Within r2SCAN + a Boltzmann size-effect model, Zr₄Al₃ (space group P6/mmm) ((10-10) surface orientation, [0001] transport direction, no grain boundaries, purely diffuse surface scattering) (remark: not checked against measurements; its bulk resistivity comes from a calculation that missed its lab check) is found to have a thin-film resistivity at 295 K (5 nm thick) of 18.0 μΩ cm, a thin-film resistivity at 295 K (10 nm thick) of 16.5 μΩ cm and a thin-film resistivity at 295 K (20 nm thick) of 15.6 μΩ cm.
Within r2SCAN + a Boltzmann size-effect model, TiCr₂ (space group Fd-3m) ((001) surface orientation, [110] transport direction, no grain boundaries, purely diffuse surface scattering) (remark: not checked against measurements; its bulk resistivity comes from a calculation that missed its lab check) is found to have a thin-film resistivity at 295 K (5 nm thick) of 26.4 μΩ cm, a thin-film resistivity at 295 K (10 nm thick) of 20.7 μΩ cm and a thin-film resistivity at 295 K (20 nm thick) of 17.4 μΩ cm.